Q: What does MS1 give for Ta<sub>4</sub>MoW<sub>5</sub> intermetallic (P4/mmm)?
A: The electronic density of states near the Fermi level (within about 0.2 eV) is 0.495 states/eV per atom.

Task: estimate the HISS+SOC result for titanium(II) selenide (P-6m2).
Answer: electronic density of states near the Fermi level (within about 0.2 eV) 0.106 states/eV per atom

Task: estimate the HSE06 hybrid DFT result for C1 N1 Ta1 V1 (P6<sub>3</sub>mc).
Answer: electronic density of states near the Fermi level (within about 0.2 eV) 0.288 states/eV per atom

Task: estimate the r2SCAN+SOC result for Ta<sub>5</sub>Mo<sub>3</sub> intermetallic (P4/mmm).
Answer: electronic density of states near the Fermi level (within about 0.2 eV) 0.883 states/eV per atom

Q: What does r2SCAN+SOC give for YAu2Si2 (I4/mmm) (+2.25% shear strain between [110] and [001])?
A: The electronic density of states near the Fermi level (within about 0.2 eV) is 0.231 states/eV per atom, the energy difference ΔE with respect to the unstrained lattice is 1.928 meV per atom and the τ is 1.492 GPa.

Task: estimate the TPSS result for Ti2CoAl3 (R-3m).
Answer: electronic density of states near the Fermi level (within about 0.2 eV) 1.004 states/eV per atom

Q: What does DFT-LDA give for ScZr2N (Cmmm)?
A: The electronic density of states near the Fermi level (within about 0.2 eV) is 0.688 states/eV per atom and the average v<sub>F</sub> is 3.908 10⁵ m/s.

Task: estimate the DFT (PBEsol) result for BaSrAg<sub>2</sub>Zn<sub>2</sub> intermetallic (P-3m1) (remark: doubtful).
Answer: electronic density of states near the Fermi level (within about 0.2 eV) 0.629 states/eV per atom

Task: estimate the r2SCAN meta-GGA result for MgNiIn intermetallic (I4mm) (fixed MgPtIn cell).
Answer: electronic density of states near the Fermi level (within about 0.2 eV) 0.435 states/eV per atom, average v<sub>F</sub> 6.410 10⁵ m/s, ħω_p (directional average) 5.401 eV, intraband plasma energy for polarisation parallel to the basal plane 5.536 eV, c-axis unscreened plasma energy 5.119 eV and bulk resistivity × MFP, directional mean 11.80 10⁻¹⁶ Ω m²

Task: estimate the DFT (PBEsol) result for WPt2 (Immm) (+3% biaxial strain in the (001) plane).
Answer: electronic density of states near the Fermi level (within about 0.2 eV) 0.571 states/eV per atom, average v<sub>F</sub> 5.430 10⁵ m/s, energy difference ΔE with respect to the unstrained lattice 49.78 meV per atom and average of the two in-plane principal stresses (tension taken as positive) 16.78 GPa

Task: estimate the AM05 result for the thallium gallium aluminum arsenide Tl<sub>2</sub>Ga<sub>2</sub>AlAs<sub>5</sub> (R3m) (fixed Tl<sub>2</sub>Ga<sub>2</sub>AlSb<sub>5</sub> cell).
Answer: electronic density of states near the Fermi level (within about 0.2 eV) 0.090 states/eV per atom

Q: What does HSE06 hybrid DFT give for C4 Pt1 Si4 Sn1 (P3m1) ((11-20) biaxial strain, ε = +1%)?
A: The electronic density of states near the Fermi level (within about 0.2 eV) is 0.132 states/eV per atom, the energy difference ΔE with respect to the unstrained lattice is 3.304 meV per atom and the average of the two in-plane principal stresses (tension taken as positive) is 3.888 GPa.

Task: estimate the DFT (PBEsol) result for P1 S4 Sc4 (I4/m).
Answer: electronic density of states near the Fermi level (within about 0.2 eV) 0.258 states/eV per atom, Hill shear modulus 54.94 GPa, Young's modulus (Voigt–Reuss–Hill average) 134.6 GPa, C<sub>11</sub> 172.9 GPa, C<sub>12</sub> 27.66 GPa and C<sub>13</sub> 32.02 GPa

Q: What does rMS-RPBEl give for SrCaPt<sub>3</sub>Zn intermetallic (R3m) (at a pressure of 20 GPa)?
A: The electronic density of states near the Fermi level (within about 0.2 eV) is 0.245 states/eV per atom.

Q: What does MN12-SX give for tantalum(II) oxide (P4/nmm)?
A: The electronic density of states near the Fermi level (within about 0.2 eV) is 0.501 states/eV per atom and the average v<sub>F</sub> is 5.170 10⁵ m/s.

Q: What does LDA (VWN) give for V<sub>5</sub>Ir intermetallic (Cmmm)?
A: The electronic density of states near the Fermi level (within about 0.2 eV) is 0.796 states/eV per atom.